First-principles data

Compound	Method	Length of the breaking C-N bond in the transition state [angstrom]	Absolute value of the transition-state imaginary frequency, frozen slab [1/cm]	Transition-state net Bader charge of the adsorbate [e]	Zero-point energy correction to the forward activation energy [eV]
the reaction CNH2* → NH2* + C* on Co(0001)	rev-vdW-DF2	2.02	435	-0.74	-0.04